scalar-relativistic r2SCAN run on magnesium–tungsten neutral-atom pair in isolation, putative electronic ground state finished: ε_HOMO(R = 0.25 Å) = -4.80 eV, ε_HOMO(R = 0.3 Å) = -5.70 eV, ε_HOMO(R = 0.35 Å) = -5.37 eV, ε_HOMO(R = 0.4 Å) = -5.02 eV, ε_HOMO(R = 0.45 Å) = -4.70 eV, ε_HOMO(R = 0.5 Å) = -3.84 eV
scalar-relativistic r2SCAN run on argon–arsenic neutral-atom pair in isolation, putative electronic ground state finished: ε_HOMO(R = 3 Å) = -5.84 eV, ε_HOMO(R = 3.25 Å) = -6.06 eV, ε_HOMO(R = 3.5 Å) = -6.18 eV
scalar-relativistic r2SCAN run on zinc–antimony neutral-atom pair in isolation, putative electronic ground state finished: ε_HOMO(R = 0.7 Å) = -1.84 eV, ε_HOMO(R = 0.8 Å) = -3.46 eV, ε_HOMO(R = 0.9 Å) = -6.53 eV, ε_HOMO(R = 1 Å) = -6.69 eV, ε_HOMO(R = 1.1 Å) = -6.31 eV, ε_HOMO(R = 1.2 Å) = -6.18 eV
scalar-relativistic r2SCAN run on an isolated pair of neutral Tc and Au atoms, lowest electronic state found finished: ε_HOMO(R = 0.9 Å) = -3.50 eV, ε_HOMO(R = 1 Å) = -3.99 eV, ε_HOMO(R = 1.1 Å) = -4.08 eV, ε_HOMO(R = 1.2 Å) = -3.90 eV, ε_HOMO(R = 1.3 Å) = -4.17 eV, ε_HOMO(R = 1.4 Å) = -4.01 eV
scalar-relativistic r2SCAN run on chlorine–hafnium neutral-atom pair in isolation, putative electronic ground state finished: ε_HOMO(R = 0.7 Å) = -3.57 eV, ε_HOMO(R = 0.8 Å) = -3.81 eV, ε_HOMO(R = 0.9 Å) = -3.75 eV, ε_HOMO(R = 1 Å) = -3.95 eV, ε_HOMO(R = 1.1 Å) = -4.01 eV, ε_HOMO(R = 1.2 Å) = -3.91 eV
scalar-relativistic r2SCAN run on zinc–cesium neutral-atom pair in isolation, putative electronic ground state finished: ε_HOMO(R = 0.7 Å) = -2.75 eV, ε_HOMO(R = 0.8 Å) = -2.45 eV, ε_HOMO(R = 0.9 Å) = -2.43 eV, ε_HOMO(R = 1 Å) = -2.49 eV, ε_HOMO(R = 1.1 Å) = -2.57 eV, ε_HOMO(R = 1.2 Å) = -2.61 eV
scalar-relativistic r2SCAN run on beryllium–nitrogen neutral-atom pair in isolation, putative electronic ground state finished: ε_HOMO(R = 0.25 Å) = -2.89 eV, ε_HOMO(R = 0.3 Å) = -3.32 eV, ε_HOMO(R = 0.35 Å) = -3.72 eV, ε_HOMO(R = 0.4 Å) = -4.08 eV, ε_HOMO(R = 0.45 Å) = -4.37 eV, ε_HOMO(R = 0.5 Å) = -4.58 eV
scalar-relativistic r2SCAN run on oxygen–sodium neutral-atom pair in isolation, putative electronic ground state finished: ε_HOMO(R = 1.3 Å) = -4.82 eV, ε_HOMO(R = 1.4 Å) = -4.68 eV, ε_HOMO(R = 1.5 Å) = -4.53 eV, ε_HOMO(R = 1.6 Å) = -4.39 eV